First-principles data

| Crystal | Case | Theory | Remark | Result |
|---|---|---|---|---|
| α-quartz SiO2(0001) with 9.7 geminal silanols per nm² | etch step (*O)2Si(OH)2 + HF(g) + HF(g) → (*O)SiF(OH)2 + *OH + HF(g) (HF breaking the Si-O back bond, with a second HF as the proton's relay), 1.44 nm² cell | ωB97M-V//r²SCAN+rVV10 with a CCSD(T) cluster correction | r2SCAN+rVV10 missed its lab check on barriers; a higher saddle may lie on the way; a lower path may exist; the saddle covers only a later part of the step | activation barrier (from the adsorbed state) 1.70 eV; transition-state energy (relative to the separated reactants) 0.81 eV |
| silicon (100)-(2×1) with a single bromine on each dimer atom | etch step (*Si)2SiBr2 → the surface without it + SiBr2(g) (SiBr2 leaving; once the site has reacted with 1 HBr), 1.18 nm² cell | r²SCAN+rVV10 | this method missed its lab check on barriers; includes the strain of a crowded layer | activation barrier 1.91 eV; reverse barrier (from the adsorbed products) 0.14 eV; overall barrier (largest rise from any state to a later one, desorption included) 2.32 eV |
| a-Si<sub>3</sub>N<sub>4</sub> with an areal density of 4.3 per nm² for NH<sub>2</sub> and 4.3 per nm² for NH | reaction N-H* + MoCp2H2 → N-MoH(C5H5)2* + H2 (MoCp2H2 = bis(cyclopentadienyl)dihydridomolybdenum), 1.16 nm² cell | rev-vdW-DF2//r²SCAN+rVV10 | r2SCAN+rVV10 missed its lab check on barriers; its edge-sharing tetrahedra may be unusually reactive; one patch of a glass that a learned potential made; the slab has a lower form | activation barrier (from the adsorbed state) 2.59 eV; transition-state energy (relative to the separated reactants) 1.83 eV |
| bare Si<sub>0.5</sub>Ge<sub>0.5</sub>(100) in the p(2×2) buckled-dimer reconstruction | reaction Ge2H6 → GeH2(GeH3)* + H*, 1.22 nm² cell | HSE06-D3(BJ)//r²SCAN+rVV10 | r2SCAN+rVV10 missed its lab check on barriers; a lower path may exist; one random arrangement of the alloy | activation barrier (from the adsorbed state) 0.36 eV; transition-state energy (relative to the separated reactants) -0.54 eV |
| otherwise H-covered 4H-SiC(000-1) | reaction SiHCl3(g) → SiCl3* + H* (dissociative adsorption) at two neighbouring top atoms (bare C and bare C), 0.98 nm² cell | HSE06-D3(BJ)//r²SCAN+rVV10 | r2SCAN+rVV10 missed its lab check on barriers; a barrierless path may exist; a spin crossing wasn't calculated | activation barrier (from the adsorbed state) 0.05 eV; transition-state energy (relative to the separated reactants) -0.55 eV; reverse barrier 4.31 eV; overall barrier (largest rise from any state to a later one) 0.05 eV |